{"compound": "reduced-density amorphous InGaZnO4 (ρ = 4.75 g cm⁻³)", "system": "In atom (bonded to 5 O; 3.30 Å from the defect) at interstitial H (charge -1; as H on metal; nearest metals Ga at 1.5 Å and In at 3.3 Å)", "method": "HSE06 on r2SCAN geometries", "remark": "such values missed their lab check, which had only other elements; a learned potential made the glass; usually not the lowest form at this charge", "¹¹⁵In NQCC (C_Q) [MHz]": -194}
{"compound": "amorphous In-Ga-Zn oxide (In:Ga:Zn = 2:2:1)", "system": "In atom (bonded to 5 O; to 6 O without the defect; 3.83 Å from the defect) at interstitial H (charge -1; as H on metal; nearest metals Ga at 1.6 Å, In at 1.9 Å, Ga at 2.7 Å, Zn at 3.1 Å and Ga at 3.2 Å)", "method": "LAK on r2SCAN geometries", "remark": "such values missed their lab check, which had only other elements; a learned potential made the glass; usually not the lowest form at this charge", "¹¹⁵In NQCC (C_Q) [MHz]": -122}